Crystal  Space group  System  Method  Result
GaInAsBi  P3m1  -1% biaxial strain in the (11-20) plane  DFT (LDA)  calculated energy gap 0.00 eV
ordered Hf$_{0.5}$Ti$_{0.5}$CrN$_{2}$  #10  -  DFT-PBEsol  volume per atom 9.4 A^3/atom
CoNiSi4  P4/mmm  -  DFT (LDA)  ΔH$_{f}$ -0.57 eV atom⁻¹
Co-Pd-Ni compound CoPdNi$_{2}$  #160  -  DFT-PBE  a 2.599 Å; cell parameter along the c axis 25.00 Å; ρ 9.631 g cm⁻³; mean nearest-neighbor separation 2.503 Å